r2SCAN+rVV10 run on hydroxylated m-HfO2(-111) with 2.3 terminal and 2.3 bridging OH groups per nm², band of the bend of OH bonded to Hf and Zr (mixed with the Zr-O stretch of OH bonded to Hf and Zr; symmetric Hf-O stretch of OH bonded to two Hf; the lower in wavenumber of 2 such; one mode per cell) at the reacting site after the step O-H* + ZrCl4 → O-ZrCl3* + HCl, 1.3 nm² supercell (remark: the product may have lower forms; less sure, as it couples to atoms that were held) finished: share of the named motion in the band = 34 %
r2SCAN+rVV10 run on α-cristobalite SiO2(101) surface with 4.9 single silanol groups per nm², band of the bend of OH bonded to Si (the lower in wavenumber of 2 such; one mode per cell) at the reacting site after the step O-HfCl3* + tBuOH → O-HfCl2(OtBu)* + HCl (earlier: HfCl4 binds at O-H and loses Cl as HCl), 1.6 nm² supercell (remark: the product may have lower forms) finished: share of the named motion in the band = 71 %
r2SCAN+rVV10 run on (0001) face of beta-Si3N4 carrying 6.0 NH2 sites and 6.0 NH sites per nm², band of the C-C stretch of CH3 bonded to C (mixed with the wag of CH2 bonded to C and Si; one mode per cell) at the reacting site after the step N-H* + Si(nPr)Cl3 → N-Si(nPr)Cl2* + HCl, 1.5 nm² supercell (remark: the product may have lower forms) finished: share of the named motion in the band = 64 %
r2SCAN+rVV10 run on amorphous InGaZnO4 with 6.9 OH per nm², band of the bend of OH bonded to Ga and In (the 2nd highest in wavenumber of 3 such; one mode per cell) at the reacting site before the step O-H* + O-SiH2(NEt2)* → (O)2SiH2* + HNEt2 (earlier: SiH2(NEt2)2 binds at O-H and loses NEt2 as HNEt2), 1.2 nm² cell (remark: one small patch, and a learned potential made the glass) finished: share of the named motion in the band = 79 %
r2SCAN+rVV10 run on clean Mo(110) surface, band of the twist of CH2 bonded to C and Ru (mixed with the rock of CH2 bonded to C and Ru; the higher in wavenumber of 2 such; one mode per cell) at the reacting site after the step Ru(dmbd)(CO)3 → Ru(dmbd)(CO)2* + CO* (dmbd = 2,3-dimethylbutadiene), 1.1 nm² supercell (remark: the product may have lower forms) finished: share of the named motion in the band = 68 %
r2SCAN+rVV10 run on hydroxyl-terminated α-Al2O3(0001) (15.3 μ-OH/nm²), band of the antisymmetric Al-O stretch of OH bonded to two Al (mixed with the bend of OH bonded to two Al; one mode per cell) at the reacting site before the step O-H* + (O)2HfCl2* → (O)3HfCl* + HCl (earlier: HfCl4 binds at O-H and loses Cl as HCl, then the grafted group loses Cl as HCl to another O-H), 1.4 nm² supercell (remark: less sure, as it couples to atoms that were held) finished: share of the named motion in the band = 30 %
r2SCAN+rVV10 run on AlN(10-10) with 1 ML NH2 atop surface Al and 1 ML H atop surface N (one per site), band of the rock of NH2 bonded to Al and Mo (one mode per cell) at the reacting site after the step N-H* + MoO2Cl2 → N-MoO2Cl* + HCl, 0.9 nm² supercell (remark: the product may have lower forms; less sure, as it couples to atoms that were held) finished: share of the named motion in the band = 61 %
r2SCAN+rVV10 run on Si(100)-(2×1) surface made up of H–Si–Si–NH2 dimers with all NH2 groups on one side of the row, band of the wag of NH2 bonded to Hf and Si (mixed with the C-C stretch of CH3 bonded to C; N-C stretch of CH2 bonded to C and N; one mode per cell) at the reacting site after the step N-H* + Hf(NEtMe)4 → N-Hf(NEtMe)3* + HNEtMe, 1.2 nm² supercell (remark: the product may have lower forms) finished: share of the named motion in the band = 23 %